L12 Fe3Ge, ε_[001] = -2%, uniaxial by DFT (LDA) → calculated energy gap 0.00 eV